First-principles data

rev-vdW-DF2 run on cyclo-C(CH2CH3)CH2CH2CHCH adsorption structure on Ru(0001) finished: shortest C–Ru bond length between adsorbate and surface = 2.14 Å, shortest H–Ru bond length between adsorbate and surface = 2.00 Å, longest C-C bond length in the adsorbate = 1.54 Å, length of the C–H bond in the adsorbed state = 1.14 Å